{"compound": "amorphous In-Ga-Zn oxide (In:Ga:Zn = 5:1:6)", "system": "O atom (bonded to 3 In; to 4 In without the defect; 3.22 Å from the defect) at an O vacancy holding one H (charge +1; as H on metal; the missing O was bonded to 1 In, 1 Ga and 1 Zn; nearest metals Ga at 1.8 Å, Zn at 2.0 Å, In at 2.5 Å, Zn at 3.3 Å and In at 3.8 Å)", "method": "HSE06 on r2SCAN geometries", "remark": "such values missed their lab check; a learned potential made the glass", "electric quadrupole coupling constant C_Q of the O-17 nucleus [MHz]": 4.37}
{"compound": "glassy InGaZnO4", "system": "O atom (bonded to 1 In and 3 Zn; 3.96 Å from the defect) at an O vacancy holding two H (charge +2; as one H on metal and a hydroxyl; the missing O was bonded to 3 In and 1 Zn; nearest metals Zn at 1.7 Å, In at 2.2 Å, In at 2.3 Å, In at 2.5 Å and Zn at 3.0 Å)", "method": "r²SCAN", "remark": "such values missed their lab check; a learned potential made the glass; the sign means little, as η is near 1", "electric quadrupole coupling constant C_Q of the O-17 nucleus [MHz]": -1.33, "quadrupole asymmetry parameter η": 1}
{"compound": "amorphous In-Ga-Zn oxide (In:Ga:Zn = 1:1:4)", "system": "O atom (bonded to 4 Zn; 3.37 Å from the defect) at interstitial H (charge -1; as H on metal; nearest metals Zn at 1.6 Å, Zn at 1.9 Å, Zn at 2.6 Å, Zn at 2.8 Å and Zn at 2.9 Å)", "method": "LAK on r2SCAN geometries", "remark": "such values missed their lab check; a learned potential made the glass; usually not the lowest form at this charge; includes a lasting rearrangement of the glass", "electric quadrupole coupling constant C_Q of the O-17 nucleus [MHz]": 2.86}
{"compound": "glassy In2O3", "system": "O atom (bonded to 4 In at 2.06 to 2.60 Å), defect-free, melt-quenched sample 4", "method": "HSE06 on r2SCAN geometries", "remark": "such values missed their lab check; a learned potential made the glass", "electric quadrupole coupling constant C_Q of the O-17 nucleus [MHz]": -1.94}